Ir3Si, (101) film, about 11 Å thick, with ruthenium in place of the outermost iridium / hybrid DFT (HSE06) / density of electronic states g(E) within roughly 0.2 eV on either side of the Fermi level 0.444 states/eV per atom